Compound & Symmetry & System & Theory & Remark & WF [eV] & lab value \\
\hline
MgLaPd2 & #166 & (11-20) slab, film thickness 9.0 Å & HSE06 hybrid DFT & - & 3.48 & - \\
MgRhCoSi & F-43m & (110) surface, 6.2 Å film & r2SCAN meta-GGA & - & 4.22 & - \\
Mg2CuAl & - & slab cut parallel to the (0001) plane, slab thickness of about 13 Å, indexed in the ordered cell, Mg atoms nearest the surface replaced with Zn & HISS & - & 3.95 & - \\
Y4N3 & I4/mmm & (100) surface, 4.9 Å film & r2SCAN meta-GGA & - & 2.37 & - \\
PtAuAg2 & #166 & (11-20) slab, film thickness 4.2 Å & TM & - & 4.69 & - \\
Zr4RhGa & #97 & (100) slab, film thickness 16.6 Å & r2SCAN meta-GGA & - & 3.31 & - \\
PtNiZn3 & #15 & (001) slab, film thickness 8.6 Å & r2SCAN meta-GGA & - & 4.82 & - \\
Ta3V3Rh2 & R32 & (10-10) surface, 6.0 Å film & r2SCAN+SOC & - & 4.10 & - \\
PdAu2Sn4 & #12 & (010) slab, film thickness 10.4 Å & DFT (PBEsol) & - & 4.50 & - \\
BaAgSn & #198 & (001) slab, film thickness 14.5 Å & r2SCAN meta-GGA & - & 3.28 & - \\
CaHfIr & #129 & (100) slab, film thickness 4.5 Å & DFT (PBEsol) & - & 2.69 & - \\
CaBi & - & slab cut parallel to the (10-10) plane, thickness ~13 Å, Mg replacing the outermost Ca atoms & r2SCAN meta-GGA & - & 4.22 & - \\
B11 TiAg & #129 & (101) slab, film thickness 13.5 Å & HISS & - & 4.19 & - \\
NbRhAu & I4mm & (100) surface, 8.4 Å film & DFT-LDA & - & 4.29 & - \\
Ti6GeSi2 & #189 & (10-10) slab, film thickness 11.9 Å & DFT (PBEsol) & - & 4.04 & - \\
Ni3Si4 & #12 & (010) slab, film thickness 7.2 Å & DFT (PBEsol) & - & 5.05 & - \\
Mg4Ag3Ge & #166 & (11-20) slab, film thickness 4.7 Å & DFT (PBEsol) & - & 3.95 & - \\
NiAl5 & - & slab cut parallel to the (110) plane, thickness ≈ 8 Å & MS-B86bl & - & 4.41 & - \\
La5Ag4 & #12 & (010) slab, film thickness 6.0 Å & r2SCAN+D3(BJ)+SOC & - & 3.02 & - \\
NbCo & #62 & (010) slab, film thickness 4.0 Å & DFT (PBEsol) & - & 4.54 & - \\
In6AsSb5 & #38 & (110) slab, film thickness 8.4 Å & EV93 & - & 3.61 & - \\
Fe2Al3 & #139 & (001) slab, film thickness 21.4 Å & DFT-LDA & - & 3.39 & - \\
SrCa2Zn2 & - & slab cut parallel to the (100) plane, slab thickness of about 9 Å, indexed in the ordered cell, Ca atoms nearest the surface replaced with Li & r2SCAN meta-GGA & - & 2.67 & - \\
ZrGa2Al & #119 & (100) slab, film thickness 3.9 Å & HSE06 hybrid DFT & - & 4.18 & - \\
ZrRh5Al4 & #123 & (101) slab, film thickness 8.7 Å & vdW-DF3-opt1 & - & 4.11 & - \\
Ti5NbRu6 & #71 & (001) slab, film thickness 13.0 Å & HSE06 hybrid DFT & - & 4.57 & - \\
Pt & Fm-3m & (311) surface, 7.1 Å film & r2SCAN+SOC & - & 5.61 & Pt (Fm-3m): work function 5.32 eV (effective work function) \\
Ba3Pd3Cu & - & slab cut parallel to the (001) plane, slab thickness of about 15 Å, indexed in the ordered cell, Pd atoms nearest the surface replaced with Zn & optB88-vdW & - & 1.51 & - \\
C40 VSi2 & #181 & (11-20) slab, film thickness 5.3 Å & rMS-RPBEl & - & 4.20 & VSi2 (P6222): work function 3.2 eV (298 K) \\
Co4Ni & Immm & (010) surface, 5.2 Å film & HSE12s & doubtful: the cells may be in different spin or electronic states, so their differences needn't come from the stated change & 3.85 & - \\
W6Ni7 & #166 & (10-11) slab, film thickness 12.1 Å & r2SCAN+rVV10 & - & 4.68 & - \\
Sr3PdSn3Bi2 & #189 & (10-10) slab, film thickness 7.1 Å & r2SCAN meta-GGA & doubtful & 2.71 & - \\